DFT results

Formula, Case, Functional, Remark, Result
a-InGaZnO₄, "O atom (bonded to 3 In and 1 Zn at 1.91 to 2.29 Å), defect-free, melt-quenched sample 6", r2SCAN with semicore states, such values missed their lab check; a learned potential made the glass, NQCC C_Q for ¹⁷O -1.96 MHz
amorphous In-Ga-Zn-O (In:Ga:Zn = 1:3:6), "In atom (bonded to 5 O at 2.07 to 2.22 Å), defect-free, melt-quenched sample 3", r2SCAN with semicore states, "such values missed their lab check, which had only other elements; a learned potential made the glass", quadrupole coupling constant C_Q of ¹¹⁵In 313 MHz
amorphous carbon-doped silicon oxide (SiCOH) with a methyl/Si molar ratio of two thirds (represented by Si₂₇C₁₈O₄₅H₅₄), "one H2O molecule, site of lowest insertion energy in one supercell, nearest atom of the unperturbed glass 2.92 Å from its center, tightest contact H–O 2.07 Å", r2SCAN on r2SCAN+rVV10 geometries, not checked against measurements; the glass is a bond-switching model, "incorporation energy E_inc (free-gas reference, negative means bound) -0.30 eV"
beta-Si₃N₄, "V(N), 3-fold Si-coordinated N site, mean distance 1.74 Å, total magnetic moment 1 μB for q = 0 and 0 μB for q = -1, metastable configuration for q = 0", HSE06, "such barriers missed their lab check, and real ones can be far lower", Marcus barrier for electron capture in charge state 0 0.82 eV; classical hole capture barrier at charge -1 from the configuration coordinate diagram 1.28 eV; Marcus barrier for hole capture in charge state -1 0.96 eV
amorphous Al₂O₃ with 7.2 OH/nm², "reaction AlMe3 → AlMe2* + Me* (AlMe3 = trimethylaluminium), 1.11 nm² periodic slab model", r2SCAN+rVV10, one patch of a glass that a learned potential made; other bonds change too; the slab has a lower form, dTS(Al–O) of the bond formed in the reaction 3.02 Å; dTS(C–Al) of the bond formed in the reaction 2.42 Å; dTS(Al–C) of the bond cleaved in the reaction 2.07 Å; lower bound on the magnitude of the imaginary vibrational frequency at the transition state 78 cm⁻¹
amorphous In-Ga-Zn-O (In:Ga:Zn = 1:1:2), "O atom (bonded to 3 Ga; to 1 In and 3 Ga without the defect; 3.42 Å from the defect) at interstitial H (charge -1; as H on metal; nearest metals Zn at 1.7 Å, Zn at 1.7 Å, Ga at 2.5 Å, Zn at 3.0 Å and Ga at 3.2 Å)", r2SCAN, "not checked against measurements; a learned potential made the glass; usually not the lowest form at this charge; without the cell's charged background, about 0.2 eV higher per unit of positive charge; with the core hole its sign may differ", initial-state O 1s binding energy relative to the average for oxygen in the defect-free film -0.28 eV; initial-state ΔBE(O 1s) vs. the same atom without the defect -0.40 eV
"freestanding Hf₀.₅Zr₀.₅O₂ membrane with (1̄01) faces and 8 cation layers, derived from the monoclinic P21/c polymorph", "Hf planes alternating with Zr planes, H₂O coverage: 2 per 35 Å² cell on each face", one-shot HSE06 on r2SCAN+rVV10 orbitals and geometries, not checked against measurements, E_rel w.r.t. monoclinic P21/c bulk and H₂O(g) at 0 K 34.4 meV per cation
gas-phase dissociation GaMe2(NHtBu)⁺ → GaMe(NHtBu)⁺ + CH3, -, ωB97M-V//ωB97X-D3(BJ), not checked against measurements, dissociation energy (T = 0 K) 1.42 eV